Calculated properties

PtAu₄Cu₅ (P4/mmm), (101) face, 11.0 Å film / SCAN+rVV10 / work function: 5.05 eV
InNbO₄ (P2/c), Na-for-In substitution, 1 in 4 / PET-OMat-S+D3(BJ) (machine-learned potential) / ΔE_sub: 3.76 eV
Ru₂CoAl₃ (P4/nmm), (100) face, 6.2 Å film / r2SCAN / net magnetic moment μ: 0.18 Bohr magnetons per atom
Gd₂Si₂O₇ (P2₁/c), neutral O vacancy (site 4 of 4), 44-atom cell, from the pure elements / r2SCAN / energy of formation: 6.31 eV
Pb2Sn2SeTe3 (C2/m), (010) surface, 11.1 Å film / PBEsol / surface energy: 0.42 J m⁻²
Ba8SrPt4 (P-1), neutral Ba interstitial, 26-atom cell, from the pure elements / optPBE-vdW (remark: doubtful: it includes the strain energy of another functional's geometry) / energy of formation: 0.75 eV
BaPt2Ga2 (I4/mmm), neutral Pt-on-Ga antisite, 25-atom cell / OFR2 / density of states within about 0.4 eV of the Fermi energy: 0.519 states/eV per atom
Ga₄Al₂P₃Sb₃ (Pm), B-for-Ga substitution (next to 1 P and 3 Sb), 1 in 8 / HSE06 / ΔE_sub: 1.21 eV
wurtzite BP (P6₃mc), (10-10) face, 11.0 Å film / HSE06@PBE / ionization potential (IP): 5.41 eV
MnGa4 (Im-3m), Pt substituting for Mn, 1 in 8 / PBEsol (remark: doubtful) / net spin magnetisation per cell: 2.498 μ_B
LaAsO₄ (I4₁/a), P-for-As substitution, 1 in 10 / HSE06 / ΔE_sub: -3.69 eV
Li₃PdGa₂Al₃ (P-62m) / PBEsol / cell volume per atom: 15.2 Å³/atom
SbFeO₂F₂ (C2/c) / PBE0 / calculated maximum gap around the Fermi energy: 3.157 eV / calculated E_gap (HOMO-LUMO): 3.157 eV / largest on-site spin moment: 4.215 μ_B
RbCuO₂ (C2/c), (100) face, 15.9 Å film / N12 / ionization potential (IP): 4.69 eV
SnGe₂Si₅ (I-42m) / HSE06 / cell volume per atom: 22.3 Å³/atom
LuSc₃Ge₄ (Cm) / PET-OMat-S (machine-learned potential) / ΔH_f: -0.82 eV atom⁻¹
Heusler NbNi₂Sn, (110) face, 13.0 Å film / HSE12s / calculated band gap E_g: 0.00 eV [observed: bulk NbNi2Sn (Heusler, Fm-3m): band gap = 0 eV (a metal, no gap)]
V₅Ge (Cmmm), (100) face, 4.1 Å film / BLYP / work function: 3.69 eV
NbVO5 (P21/m) / vdW-DF / m_h* (harmonic average over directions): 2.188 mₑ
AgZn2BO4 (I-42m) / HSE03 / calculated band gap E_g: 1.85 eV
ZrTa₂WC₄ (I-4m2), (100) face, 6.7 Å film / r2SCAN / work function: 3.28 eV
La₆ZnBi₂ (P-62m), (10-10) face, 22.4 Å film / PBEsol / work function: 2.95 eV
Zn₃S₂Se (P-4m2), Te-for-Se substitution, 1 in 8 / PBEsol / ΔE_sub: 0.85 eV
Ni2Al5 (C2/c), (001) surface, 9.9 Å film / PBEsol / density of states within about 0.2 eV of the Fermi energy: 0.392 states/eV per atom
CaO₂, thin (001)-oriented layer, about 14 Å thick, with Ba for the outermost Ca / HLE16 / ionization potential (IP): 2.88 eV
ZrMoSe₄, 2D form / MS-B86bl / ionization potential (IP): 5.80 eV
PdCuZnAl, (110) film, about 11 Å thick, with Sn for the outermost Al / r2SCAN / density of states within about 0.2 eV of the Fermi energy: 0.284 states/eV per atom
Ga₂AsSb (Pmn2₁), Ge-for-Ga substitution (site 3 of 4), 1 in 16 / HSE06 / calculated maximum gap around the Fermi energy: 0.226 eV / calculated E_gap (HOMO-LUMO): 0.000 eV [observed: undoped GaAs0.5Sb0.5 (alloy, F-43m): band gap = 0.81 eV]
ScBi₂S₄Cl (C2/m), (010) face, 5.9 Å film / PBEsol / calculated E_g^dir: 0.703 eV
BaMnRhP₂ (I-4m2), Co-for-Mn substitution, 1 in 5 / MACE-MPA-0 (machine-learned potential) / ΔE_sub: 0.14 eV
MgAg₂SiS₄ (I-42m) / r2SCAN / lattice parameter a: 5.468 Å / c: 11.61 Å
AgMnSe₂ (P-3m1), neutral Se vacancy, 36-atom cell / PBEsol / density of states within about 0.4 eV of the Fermi energy: 0.473 states/eV per atom / spin polarization around the Fermi energy: 33.14 % / net spin magnetisation per cell: 35.91 μ_B / largest on-site spin moment: 3.898 μ_B